First-principles data

The (1 0 1) face of YCu<sub>4</sub>Zn<sub>2</sub> [I4/mmm] (3.9 Å thin film) was studied in DFT-PBEsol, where its WF equals 4.55 eV.
The (0 1 0) face of Sr<sub>6</sub>Zn<sub>5</sub>Al [Cmmm] (16.2 Å thin film) was studied in DFT-PBEsol, where its WF equals 2.78 eV.
The (10-10) face of Ca<sub>4</sub>RhAu<sub>3</sub> [R-3m] (7.2 Å thin film) was studied in r2SCAN+D3(BJ)+SOC, where its WF equals 2.88 eV.
The (001) surface of Ga2AsSb [P21] (10.9 Å film) was studied in r2SCAN+SOC, where its WF equals 3.94 eV.
The (101) surface of Sc2Cu2In [P4/mbm] (12.3 Å film) was studied in DFT-HSE06, where its WF equals 3.33 eV.
Within DFT-PBEsol, the (0 1 0) face of Sr<sub>2</sub>GeAsSb [P-1] (14.0 Å thin film) is found to have a WF of 3.32 eV.
The (0 0 1) face of LaIn<sub>3</sub>Bi<sub>2</sub> [C2/c] (18.4 Å thin film) was studied in DFT-PBEsol, where its WF equals 3.91 eV.
A (10-10) film of MgPdGa (about 8 Å thick (on the ordered crystal's own axes), with Al for the outermost Ga) was studied in HISS, where its WF equals 4.29 eV.
Within DFT-r2SCAN, the (10-11) face of Pt<sub>2</sub>AuSn<sub>4</sub> [R-3m] (11.3 Å thin film) (remark: doubtful) is found to have a WF of 4.43 eV.
The (0 0 1) face of TiTa<sub>5</sub>W<sub>6</sub> [Immm] (20.3 Å thin film) was studied in DFT-HSE06, where its WF equals 5.02 eV.
Within DFT-PBEsol, the (110) surface of CrCo5Ga4 [P4/mmm] (8.0 Å film) is found to have a WF of 4.88 eV.
The (11-20) face of Ag<sub>3</sub>Cu<sub>2</sub>Al<sub>3</sub> [R3m] (7.1 Å thin film) was studied in DFT-r2SCAN, where its WF equals 4.13 eV.
Within DFT-r2SCAN, the (110) surface of Sc2HfPd3Ge3 [Amm2] (5.5 Å film) is found to have a WF of 3.94 eV.
Within DFT-r2SCAN, the (1 0 1) face of Ti<sub>3</sub>MoRu<sub>2</sub> [P4/mmm] (11.6 Å thin film) is found to have a WF of 3.77 eV.
The (1 0 1) face of Ti<sub>3</sub>Fe<sub>2</sub>Ga [P4/mmm] (8.3 Å thin film) was studied in r2SCAN+rVV10, where its WF equals 3.85 eV.
Within DFT-PBEsol, the (100) surface of MnAgZn [P4/nmm] (4.2 Å film) (remark: doubtful: the cell's symmetry or starting geometry may have kept it from a lower structure) is found to have a WF of 3.95 eV.
Within r2SCAN+D3(BJ)-ATM, the (1 0 1) face of PdAuIn<sub>4</sub> [P4/mmm] (3.7 Å thin film) is found to have a WF of 4.02 eV.
The (1 1 0) face of Y<sub>2</sub>NiN<sub>2</sub> [I4/mmm] (9.7 Å thin film) was studied in DFT-r2SCAN, where its WF equals 2.81 eV.
Within BLYP, the (1 1 0) face of V<sub>3</sub>Mn [Fm-3m] (6.1 Å thin film) is found to have a WF of 3.89 eV.
The (10-10) face of Pd<sub>6</sub>Ge<sub>2</sub>As [P-62m] (5.9 Å thin film) was studied in DFT-PBEsol, where its WF equals 4.74 eV.
A (11-20) film of TiZnGa (about 8 Å thick, with Pb for the outermost Ga) was studied in DFT-r2SCAN, where its WF equals 4.33 eV.
The (1 0 0) face of AgCu [P4/nmm] (8.5 Å thin film) was studied in DFT-HSE06, where its WF equals 4.17 eV.
The (0 1 0) face of CaAs<sub>2</sub> [P2<sub>1</sub>/m] (7.5 Å thin film) was studied in DFT-r2SCAN, where its WF equals 4.02 eV.
Within rVV10, the (1 1 0) face of L21 ZrCo<sub>2</sub>Al (10.6 Å thin film) is found to have a WF of 4.28 eV.